With r2SCAN, we obtain for tetragonal CuScAs₂ (space group I4/mmm, No. 139) an occupation n_4p per As atom of 3.8 and an occupied As 4p band center relative to the Fermi level of -3.62 eV.
Calculations on CdRh2O4 (space group Fd-3m) with r2SCAN yield an occupation n_4d per Cd atom of 9.9, a centre of gravity of the occupied Cd 4d states with respect to the top of the valence band of -8.10 eV, an occupation n_4d per Rh atom of 7.3, a centre of gravity of the occupied Rh 4d states with respect to the top of the valence band of -2.14 eV, an occupation n_2p per O atom of 5.0 and a centre of gravity of the occupied O 2p states with respect to the top of the valence band of -4.56 eV.
With r2SCAN, we obtain for trigonal In₂Rh₂Zr (space group P3̄m1, No. 164) an occupation n_4d per Zr atom of 2.8, an occupied Zr 4d band center relative to the Fermi level of -2.61 eV, an occupation n_4d per Rh atom of 8.4, an occupied Rh 4d band center relative to the Fermi level of -2.50 eV, an occupation n_5s per In atom of 1.1 and an occupied In 5s band center relative to the Fermi level of -6.06 eV.
With r²SCAN+rVV10, we obtain for La3SnAs (space group Pnma) an occupation n_5d per La atom of 2.1, an occupied La 5d band center relative to the Fermi level of -1.75 eV, an occupation n_4f per La atom of 0.1, an occupied La 4f band center relative to the Fermi level of -1.50 eV, an occupation n_5s per Sn atom of 1.4 and an occupied Sn 5s band center relative to the Fermi level of -6.84 eV.
With r²SCAN+rVV10, we obtain for rhombohedral Pb₂CaI₆ (space group R3̄m, No. 166) an occupation n_6s per Pb atom of 2.0, a centre of gravity of the occupied Pb 6s states with respect to the top of the valence band of -6.84 eV, an occupation n_6p per Pb atom of 1.6, an occupation n_5p per I atom of 5.4 and a centre of gravity of the occupied I 5p states with respect to the top of the valence band of -1.57 eV.
With r²SCAN+U, we obtain for rhombohedral NpHgTl₂Br₆ (space group R3, No. 146) an occupation n_5f per Np atom of 3.8, a centre of gravity of the occupied Np 5f states with respect to the top of the valence band of -1.43 eV, an occupation n_4p per Br atom of 5.3 and a centre of gravity of the occupied Br 4p states with respect to the top of the valence band of -1.72 eV.
Calculations on monoclinic C₁₂H₂₀Cl₂PtS₂ (space group P2₁/c, No. 14) with r²SCAN+rVV10 yield an occupation n_5d per Pt atom of 8.7, a centre of gravity of the occupied Pt 5d states with respect to the top of the valence band of -1.84 eV, an occupation n_2p per C atom of 3.2, an occupation n_1s per H atom of 0.7, a centre of gravity of the occupied H 1s states with respect to the top of the valence band of -5.26 eV and an occupation n_3p per S atom of 3.9.
Calculations on monoclinic ZnCu₂La₂ (space group C2/c, No. 15) with r2SCAN yield an occupation n_3d per Zn atom of 9.9 and an occupied Zn 3d band center relative to the Fermi level of -7.13 eV.
Calculations on tetragonal Y₃LaB₂₄ (space group P4/mmm, No. 123) with r2SCAN yield an occupation n_2p per B atom of 2.5 and an occupied B 2p band center relative to the Fermi level of -6.16 eV.
Calculations on monoclinic Pd₄Zr₂HfAs₄ (space group Pm, No. 6) with r2SCAN yield an occupation n_4s per As atom of 1.5, an occupied As 4s band center relative to the Fermi level of -12.02 eV, an occupation n_4p per As atom of 3.7 and an occupied As 4p band center relative to the Fermi level of -4.10 eV.
With r2SCAN, we obtain for orthorhombic Ir₂LaB₂ (space group Fddd, No. 70) an occupation n_2p per B atom of 2.4 and an occupied B 2p band center relative to the Fermi level of -4.44 eV.
With r2SCAN, we obtain for tetragonal Zn₃Rh₄Ge (space group P4/mmm, No. 123) an occupation n_4d per Rh atom of 8.6, an occupied Rh 4d band center relative to the Fermi level of -2.41 eV, an occupation n_3d per Zn atom of 10, an occupied Zn 3d band center relative to the Fermi level of -7.06 eV, an occupation n_4s per Ge atom of 1.4 and an occupied Ge 4s band center relative to the Fermi level of -9.80 eV.
Calculations on hexagonal SnAuTi (space group P6₃mc, No. 186) with r2SCAN yield an occupation n_3d per Ti atom of 2.9, an occupied Ti 3d band center relative to the Fermi level of -1.62 eV, an occupation n_5d per Au atom of 9.6, an occupied Au 5d band center relative to the Fermi level of -5.91 eV, an occupation n_5s per Sn atom of 1.5 and an occupied Sn 5s band center relative to the Fermi level of -8.62 eV.
With r2SCAN, we obtain for Ba2Y(CO3)2F3 (space group Pbcn) an occupation n_5p per Ba atom of 5.9, a centre of gravity of the occupied Ba 5p states with respect to the top of the valence band of -10.21 eV, an occupation n_4d per Y atom of 1.1, a centre of gravity of the occupied Y 4d states with respect to the top of the valence band of -3.47 eV, an occupation n_2p per C atom of 1.4 and a centre of gravity of the occupied C 2p states with respect to the top of the valence band of -5.60 eV.
Calculations on orthorhombic Sn₄Ag₄Dy₃ (space group Immm, No. 71) with r2SCAN yield an occupation n_5p per Sn atom of 3.2 and an occupied Sn 5p band center relative to the Fermi level of -2.72 eV.
With r2SCAN, we obtain for Cs3Rb3AlF8 (space group R-3m) an occupation n_5p per Cs atom of 5.9, an occupied Cs 5p band center relative to the Fermi level of -10.87 eV, an occupation n_4p per Rb atom of 6.0, an occupied Rb 4p band center relative to the Fermi level of -13.26 eV, an occupation n_3p per Al atom of 0.5 and an occupied Al 3p band center relative to the Fermi level of -8.26 eV.